Formula & Case & Method & Remark & Result \\
\hline
N_O in amorphous Ga-Zn oxide (Ga:Zn = 2:1) & at an O position whose bonds measured 1.85 and 2.03 Å to Ga and 2.12 and 2.15 Å to Zn before the defect was created & HSE & a learned potential made the glass; not checked against measurements, and a related check on crystals missed; one site in one model & energy change on filling the oxygen vacancy from ½N$_{2}$ (charge 0 before and -1 after, Fermi level at the conduction band edge, negative if favourable) -0.48 eV; energy change on filling the oxygen vacancy from ½N$_{2}$ (charge +2 before and -1 after, Fermi level at the conduction band edge, negative if favourable) -1.17 eV \\
N_O in amorphous Ga-Zn oxide (Ga:Zn = 1:5) & site: O, original coordination: 4 Zn (1.90, 1.95, 1.99, 2.06 Å) & HSE06 (relaxed in HSE06) & a learned potential made the glass; not checked against measurements, and a related check on crystals missed; one site in one model & energy change on filling the oxygen vacancy from ½N$_{2}$ (charge 0 before and -1 after, Fermi level at the conduction band edge, negative if favourable) -0.13 eV; energy change on filling the oxygen vacancy from ½N$_{2}$ (charge +2 before and -1 after, Fermi level at the conduction band edge, negative if favourable) -0.76 eV \\
Cl on O's site in amorphous InGaZnO4 & at an O site originally bonded to In at 2.06 Å, Zn at 2.16 Å, In at 2.21 Å, In at 2.24 Å & HSE & a learned potential made the glass; not checked against measurements; one site in one model; includes a lasting rearrangement of the glass & energy change on filling the oxygen vacancy from ½Cl$_{2}$ (charge 0 before and +1 after, Fermi level at the conduction band edge, negative if favourable) -1.28 eV; energy change on filling the oxygen vacancy from ½Cl$_{2}$ (charge +2 before and +1 after, Fermi level at the conduction band edge, negative if favourable) -2.31 eV \\
N on O's site in amorphous In-Ga-Zn oxide (In:Ga:Zn = 2:1:1) & at an O site originally bonded to Ga at 1.87 Å, In at 2.05 Å, In at 2.14 Å & HSE & a learned potential made the glass; not checked against measurements, and a related check on crystals missed; one site in one model & energy change on filling the oxygen vacancy from ½N$_{2}$ (charge 0 before and -1 after, Fermi level at the conduction band edge, negative if favourable) 0.71 eV; energy change on filling the oxygen vacancy from ½N$_{2}$ (charge +2 before and -1 after, Fermi level at the conduction band edge, negative if favourable) -0.29 eV \\
substitutional nitrogen impurity (N_O) in amorphous In-Ga-Zn-O of composition In:Ga:Zn = 2:3:1 & O site, defect-free cell: d(O–Ga) = 1.91 Å, d(O–Zn) = 1.95, 1.98 Å, d(O–In) = 2.20 Å & HSE06 (relaxed in HSE06) & a learned potential made the glass; not checked against measurements, and a related check on crystals missed; one site in one model & energy change on filling the oxygen vacancy from ½N$_{2}$ (charge 0 before and -1 after, Fermi level at the conduction band edge, negative if favourable) -0.28 eV; energy change on filling the oxygen vacancy from ½N$_{2}$ (charge +2 before and -1 after, Fermi level at the conduction band edge, negative if favourable) -1.35 eV \\
substitutional chlorine impurity (Cl_O) in amorphous In-Ga-Zn-O of composition In:Ga:Zn = 2:1:2 & where the removed O had bonds to Zn (1.88 Å), Ga (2.07 Å) and In (2.16 and 2.34 Å) & HSE & a learned potential made the glass; not checked against measurements; one site in one model & energy change on filling the oxygen vacancy from ½Cl$_{2}$ (charge 0 before and +1 after, Fermi level at the conduction band edge, negative if favourable) -1.69 eV; energy change on filling the oxygen vacancy from ½Cl$_{2}$ (charge +2 before and +1 after, Fermi level at the conduction band edge, negative if favourable) -1.01 eV \\
F occupying the oxygen site in a-Ga$_{2}$O$_{3}$ & O site, first coordination shell in the undefected structure: 3 Ga at 1.83, 1.90, 1.93 Å & HSE06 (relaxed in HSE06) & a learned potential made the glass; not checked against measurements; one site in one model & energy change on filling the oxygen vacancy from ½F$_{2}$ (charge 0 before and +1 after, Fermi level at the conduction band edge, negative if favourable) -3.54 eV; energy change on filling the oxygen vacancy from ½F$_{2}$ (charge +2 before and +1 after, Fermi level at the conduction band edge, negative if favourable) -5.69 eV \\
F_O in amorphous In-Ga oxide (In:Ga = 1:5) & O site originally coordinated by three Ga at 1.91, 2.06 and 2.07 Å and one In at 2.33 Å & r²SCAN & a learned potential made the glass; not checked against measurements; one site in one model & energy change on filling the oxygen vacancy from ½F$_{2}$ (charge 0 before and +1 after, Fermi level at the conduction band edge, negative if favourable) -4.83 eV; energy change on filling the oxygen vacancy from ½F$_{2}$ (charge +2 before and +1 after, Fermi level at the conduction band edge, negative if favourable) -4.69 eV \\
substitutional fluorine impurity (F_O) in amorphous In-Ga-Zn-O of composition In:Ga:Zn = 1:1:2 & at the oxygen site bound to gallium at 1.80 and 1.88 Å and to zinc at 1.96 Å before defect formation & HISS & a learned potential made the glass; not checked against measurements; one site in one model & energy change on filling the oxygen vacancy from ½F$_{2}$ (charge 0 before and +1 after, Fermi level at the conduction band edge, negative if favourable) -3.97 eV; energy change on filling the oxygen vacancy from ½F$_{2}$ (charge +2 before and +1 after, Fermi level at the conduction band edge, negative if favourable) -4.56 eV \\
substitutional nitrogen impurity (N_O) in amorphous In-Ga-Zn-O of composition In:Ga:Zn = 2:1:3 & at an O position whose bonds measured 1.98 and 2.02 Å to Zn and 2.07 and 2.23 Å to In before the defect was created & r²SCAN & a learned potential made the glass; not checked against measurements, and a related check on crystals missed; one site in one model & energy change on filling the oxygen vacancy from ½N$_{2}$ (charge 0 before and -1 after, Fermi level at the conduction band edge, negative if favourable) 0.70 eV; energy change on filling the oxygen vacancy from ½N$_{2}$ (charge +2 before and -1 after, Fermi level at the conduction band edge, negative if favourable) 0.02 eV \\
substitutional fluorine impurity (F_O) in amorphous In-Ga-Zn-O of composition In:Ga:Zn = 1:4:1 & O site, first coordination shell in the undefected structure: 3 Ga at 1.83, 1.92, 2.15 Å & r²SCAN & a learned potential made the glass; not checked against measurements; one site in one model & energy change on filling the oxygen vacancy from ½F$_{2}$ (charge 0 before and +1 after, Fermi level at the conduction band edge, negative if favourable) -4.51 eV; energy change on filling the oxygen vacancy from ½F$_{2}$ (charge +2 before and +1 after, Fermi level at the conduction band edge, negative if favourable) -4.42 eV \\
F on O's site in amorphous In-Ga-Zn oxide (In:Ga:Zn = 3:1:1) & at an O site originally bonded to Zn at 1.91 Å, In at 2.02 Å, In at 2.03 Å & DD-PBE0 & a learned potential made the glass; not checked against measurements; one site in one model & energy change on filling the oxygen vacancy from ½F$_{2}$ (charge 0 before and +1 after, Fermi level at the conduction band edge, negative if favourable) -3.50 eV \\
F_O in amorphous In-Zn oxide (In:Zn = 5:1) & O site, first coordination shell in the undefected structure: 3 In at 2.04, 2.11, 2.15 Å & HSE06 (relaxed in HSE06) & a learned potential made the glass; not checked against measurements; one site in one model & energy change on filling the oxygen vacancy from ½F$_{2}$ (charge 0 before and +1 after, Fermi level at the conduction band edge, negative if favourable) -4.76 eV; energy change on filling the oxygen vacancy from ½F$_{2}$ (charge +2 before and +1 after, Fermi level at the conduction band edge, negative if favourable) -4.27 eV \\
N_O in amorphous In-Ga oxide (In:Ga = 2:1) & averaged over sites & HISS & a learned potential made the glass; not checked against measurements, and a related check on crystals missed; the sites that gave a value needn't be typical & energy change on filling the oxygen vacancy from ½N$_{2}$ (charge 0 before and -1 after, Fermi level at the conduction band edge, negative if favourable) -0.11 eV; energy change on filling the oxygen vacancy from ½N$_{2}$ (charge +2 before and -1 after, Fermi level at the conduction band edge, negative if favourable) -0.18 eV \\
F_O in amorphous In-Ga oxide (In:Ga = 3:1) & O site originally coordinated by Ga (1.91 Å) and three In (2.20, 2.21 and 2.33 Å) & r²SCAN & a learned potential made the glass; not checked against measurements; one site in one model & energy change on filling the oxygen vacancy from ½F$_{2}$ (charge 0 before and +1 after, Fermi level at the conduction band edge, negative if favourable) -4.96 eV; energy change on filling the oxygen vacancy from ½F$_{2}$ (charge +2 before and +1 after, Fermi level at the conduction band edge, negative if favourable) -3.83 eV \\
N on O's site in amorphous In-Zn oxide (In:Zn = 2:1) & mean over sites & HISS & a learned potential made the glass; not checked against measurements, and a related check on crystals missed; the sites that gave a value needn't be typical & energy change on filling the oxygen vacancy from ½N$_{2}$ (charge 0 before and -1 after, Fermi level at the conduction band edge, negative if favourable) 0.70 eV \\